Calculated properties

compound & case & method & TS bond length of the new H-F bond [Å] & TS bond length of the new W-O bond [Å] & TS bond length of the scissile O-H bond [Å] & TS bond length of the scissile W-F bond [Å] \\
\hline
α-cristobalite SiO2(101) with a single-silanol surface concentration of 4.9 × 10¹⁴ cm⁻² & reaction O-WF3(OH)2* + H2O → O-WF2(OH)3* + HF (co-reactant's ligand exchange; following O-H* + WF6 → O-WF5* + HF and then O-WF5* + H2O → O-WF4(OH)* + HF and then O-WF4(OH)* + H2O → O-WF3(OH)2* + HF; the grafted W is bonded to one O of the surface), 1.63 nm² cell & r²SCAN+rVV10 & 1.40 & 2.19 & 1.03 & 2.77 \\